DFT results

Amm2 barium titanate (010)/Fm-3m zirconia (110) heterojunction | r2SCAN+rVV10 with HSE06 band edges | valence offset (film less substrate) -0.30 eV | conduction offset (film less substrate) -1.78 eV
C49-TiSi2 contact to c-BN (110) | r2SCAN with HSE06 band edges (remark: this method failed its lab check) | electron barrier 2.83 eV | hole barrier 2.95 eV
I-42d magnesium silicon arsenide (101)/I-42d zinc germanium arsenide (101) stack, coincidence cell 3 | r2SCAN+rVV10 | work of separation 1.78 J/m² | shortest distance across 2.37 Å | interface dipole -0.52 eV
P63mc AlN(10-10) on P42/mnm IrO2(110) | r2SCAN+rVV10 (remark: an idealized interface; this method failed its lab check) | inverse interface capacitance with relaxed ions 0.7 m²/F | added equivalent oxide thickness with relaxed ions 0.2 Å
Bi on AlAs(001) | r2SCAN | interface energy 0.82 J/m²
I-42d zinc tin phosphide (110)/Fd-3m lanthanum hafnate (110) heterojunction | r2SCAN+rVV10 with HSE06 band edges | valence offset (film less substrate) 2.66 eV | conduction offset (film less substrate) -1.53 eV
In0.9375Al0.0625As0.9375Sb0.0625/gallium antimonide grown on GaSb(001) | HSE06 with spin–orbit coupling | electron barrier from the first layer into the second 0.800 eV | hole barrier from the first layer into the second -0.509 eV | theoretical first layer's gap 0.298 eV | theoretical second layer's gap 0.589 eV
P6_3/mmc nickel antimonide (10-10)/Pnma neodymium orthoborate (100) stack | r2SCAN+rVV10 (remark: this method failed a lab check: work of separation) | work of separation 0.60 J/m²
F-43m indium arsenide (100)/F-43m zinc telluride (100) heterojunction, coincidence cell 2 | r2SCAN+rVV10 (remark: this method missed its lab check) | conduction offset (film less substrate) -1.80 eV
crystalline MoV on amorphous HfSiO4 | r2SCAN (remark: a learned potential made the glass; this method failed its lab check) | effective work function 4.238 eV
Ti→W substitution at the TiC(111)∥4H-SiC(000-1) interface, 3.05·10¹⁴ at./cm² | HSE06 (remark: an idealized interface; the same calculation in r2SCAN failed its lab check on Si and Ge) | segregation energy (from the interior of TiC) 0.26 eV | shift of the electron barrier (doped less clean) 0.17 eV
niobium-tin contact to aluminum antimonide (110) | r2SCAN | interface energy 0.88 J/m²